Calculations on the ligand transfer F* + SiHCl(CH3)2 → Cl* + SiHF(CH3)2, which hands Cl to a top Si atom (originally bonded to 3 O and 1 F) on α-cristobalite SiO₂(101) with 4.9 × 10¹⁴ F atoms per cm² (1.63 nm^2 surface supercell) with transition-state theory on ωB97M-V//r²SCAN+rVV10 (remark: r2SCAN+rVV10 missed its lab check on barriers) yield a log10 of the rate in s⁻¹ at which a free site reacts over the barrier with the gas at 1 Torr, 150 °C of -17.5, a log10 of the rate in s⁻¹ at which a free site reacts over the barrier with the gas at 1 Torr, 250 °C of -14.0, a log10 of the rate in s⁻¹ at which a free site reacts over the barrier with the gas at 1 Torr, 350 °C of -11.6, a log10 of the unimolecular rate constant in s⁻¹ at 150 °C, adsorbed state to transition state of -10.6, a log10 of the unimolecular rate constant in s⁻¹ at 250 °C, adsorbed state to transition state of -6.3 and a log10 of the unimolecular rate constant in s⁻¹ at 350 °C, adsorbed state to transition state of -3.4. With transition-state theory on HSE06-D3(BJ)//r²SCAN+rVV10, we obtain for the reaction Si2H6(g) → SiH3* + SiH3* (dissociative adsorption) at the two atoms of one dimer (bare Si and bare Si) on otherwise H-covered Si(001)-2×1, with one Sn atom just under the site (2.36 nm² cell) (remark: r2SCAN+rVV10 missed its lab check on barriers) a decadic logarithm of the rate per available site in 1/s, from the gas phase over the barrier, at 1 Torr and 400 °C of 2.2, a decadic logarithm of the rate per available site in 1/s, from the gas phase over the barrier, at 1 Torr and 600 °C of 2.3, a decadic logarithm of the rate per available site in 1/s, from the gas phase over the barrier, at 1 Torr and 800 °C of 2.3, a decadic logarithm of the rate per available site in 1/s, from the gas phase over the barrier, at 1 Torr and 1000 °C of 2.4, a log10 of the rate coefficient in s⁻¹ for crossing the barrier out of the adsorbed state at 400 °C of 8.4 and a log10 of the rate coefficient in s⁻¹ for crossing the barrier out of the adsorbed state at 600 °C of 9.4.